DFT results

Rh(C2H4)2Cp adsorbed on Rh(211) precovered with 11.2 H per nm² (1.78 nm² cell) was studied in rev-vdW-DF2, where its shortest adsorbate-surface Rh-Rh bond length equals 2.64 angstrom, its shortest C–Rh bond length between adsorbate and surface equals 2.10 angstrom, its maximum Rh–C bond distance in the adsorbate equals 2.30 angstrom and its r_max(C–C), adsorbate-internal bonds equals 1.49 angstrom.